DFT results

| compound | space group | system | theory | remark | result |
|---|---|---|---|---|---|
| Cd5Sn | R32 | +2% biaxial strain in the (0001) plane, other dimensions held | PET-OMat-S (machine-learned potential) | - | strain energy 5.329 meV per atom; ⟨σ∥⟩ (tension positive) 1.658 GPa |
| rhombohedral In₂O₆SiZn | R3̄, rhombohedral | under biaxial strain of +2% in the (0001) plane | PET-MAD-S 1.6 (machine-learned potential) | - | strain energy 11.35 meV per atom; ⟨σ∥⟩ (tension positive) 8.476 GPa |
| MoS₂SeTeW | - | two-dimensional crystal, +1.6% uniaxial strain along the shortest lattice vector, other dimensions fixed | PET-OMat-S (machine-learned potential) | - | strain energy 2.608 meV per atom; uniaxial stress (tension positive) 1.632 N/m |
| trigonal Ag₂CuIn | P3m1, trigonal | under biaxial strain of +1.5% in the (0001) plane | PET-MAD-S 1.6 (machine-learned potential) | - | strain energy 2.180 meV per atom; ⟨σ∥⟩ (tension positive) 1.278 GPa |
| monoclinic C₄NbTaW₂ | P2/m, monoclinic | +1% (100) biaxial strain, out-of-plane dimension fixed | PET-OMat-S (machine-learned potential) | - | strain energy 4.926 meV per atom; ⟨σ∥⟩ (tension positive) 7.080 GPa |
| argutite (GeO₂) | - | uniaxially strained by -0.75% along [001] | PET-OMAD-S (machine-learned potential) | - | strain energy 0.694 meV per atom; longitudinal stress in uniaxial tension (+) or compression (−) -3.156 GPa |
| trigonal AlIn₅Pt₃ | P3m1, trigonal | uniaxially strained by -0.5% along [0001] | GGA-PBEsol | doubtful | strain energy 0.237 meV per atom |
| monoclinic HNaO₄Se | P2₁/c, monoclinic | uniaxially strained by +1.2% along [001] | SevenNet-0+D3(BJ) (machine-learned potential) | - | strain energy 0.175 meV per atom; longitudinal stress in uniaxial tension (+) or compression (−) 0.368 GPa |
| rhombohedral MgO₅Zn₄ | R3m, rhombohedral | under biaxial strain of -2.25% in the (0001) plane | DFT-LDA | - | strain energy 9.443 meV per atom; ⟨σ∥⟩ (tension positive) -5.849 GPa |
| monoclinic Mg₃O₅Zn₂ | C2/m, monoclinic | under biaxial strain of -1.6% in the (001) plane | PBE+D4 | - | strain energy 4.953 meV per atom; ⟨σ∥⟩ (tension positive) -5.224 GPa |
| rhombohedral Li₂NbO₆Ta | R3̄, rhombohedral | under biaxial strain of -3% in the (112̄0) plane | PET-MAD-S 1.6 (machine-learned potential) | - | strain energy 20.67 meV per atom; ⟨σ∥⟩ (tension positive) -10.90 GPa |
| orthorhombic BaO₆SrTi₂ | Amm2, orthorhombic | uniaxially strained by -0.75% along [001] | rigid-ion Morse (force field) | doubtful | strain energy 0.321 meV per atom; longitudinal stress in uniaxial tension (+) or compression (−) -1.109 GPa |
| orthorhombic O₂Si | Cmcm, orthorhombic | under biaxial strain of +0.5% in the (100) plane | PET-OMAD-S (machine-learned potential) | - | strain energy 0.191 meV per atom; ⟨σ∥⟩ (tension positive) 0.309 GPa |
| Si3GeSn2 | Imm2 | +2% biaxial strain in the (001) plane, other dimensions held | DFT-LDA | - | strain energy 9.491 meV per atom; ⟨σ∥⟩ (tension positive) 3.038 GPa |
| wurtzite AlSb | - | under biaxial strain of -1% in the (101̄0) plane | GGA-PBE | - | strain energy 2.026 meV per atom; ⟨σ∥⟩ (tension positive) -1.060 GPa |
| ZrO2 | P42/nmc | +3% uniaxial strain along [001], other dimensions held | GGA-PBEsol | - | strain energy 8.129 meV per atom; longitudinal stress in uniaxial tension (+) or compression (−) 7.874 GPa |
| Co3Ni5Si3Ge | Pm | +3.38% shear strain between [001] and [100] | PET-OMat-S (machine-learned potential) | - | strain energy 2.553 meV per atom; shearing stress 2.148 GPa |
| hexagonal SSeW | P6̄m2, hexagonal | -2.25% [112̄0] uniaxial strain, lateral dimensions fixed | SevenNet-0+D3(BJ) (machine-learned potential) | - | strain energy 5.143 meV per atom; longitudinal stress in uniaxial tension (+) or compression (−) -3.958 GPa |
| cubic NiPtSi | F4̄3m, cubic | under biaxial strain of +1.5% in the (110) plane | GGA-PBEsol | doubtful | strain energy 3.987 meV per atom |
| orthorhombic As₂Ga₂In₃P₃ | Imm2, orthorhombic | under biaxial strain of +1% in the (001) plane | GGA-PBEsol | - | strain energy 1.356 meV per atom; ⟨σ∥⟩ (tension positive) 0.929 GPa |
| monoclinic HfN₄TiV₂ | P2/m, monoclinic | under biaxial strain of +2% in the (001) plane | MACE-MPA-0 (machine-learned potential) | - | strain energy 8.232 meV per atom; ⟨σ∥⟩ (tension positive) 6.738 GPa |
| orthorhombic BiSbSe₃ | Pnma, orthorhombic | -3% [010] uniaxial strain, lateral dimensions fixed | PBE+D3(BJ) | - | strain energy 6.282 meV per atom; longitudinal stress in uniaxial tension (+) or compression (−) -2.541 GPa |
| tetragonal CuIn₄ | I4/mmm, tetragonal | uniaxially strained by +3% along [001] | PET-MAD-S 1.6 (machine-learned potential) | doubtful: it relaxed to a cell whose proportions differ from the given one's by over 8% | strain energy 1.408 meV per atom; longitudinal stress in uniaxial tension (+) or compression (−) 0.744 GPa |
| orthorhombic Hf₂N₅Ti₂Zr | Imm2, orthorhombic | under biaxial strain of -0.8% in the (100) plane | MACE-MPA-0 (machine-learned potential) | - | strain energy 2.100 meV per atom; ⟨σ∥⟩ (tension positive) -3.840 GPa |